According to r2SCAN+rVV10, Cs2AgSbI6 (Fm-3m) has a minimum Ag–I interatomic distance of 2.95 Å, a minimum Sb–I interatomic distance of 3.00 Å and a minimum Cs–I interatomic distance of 4.21 Å.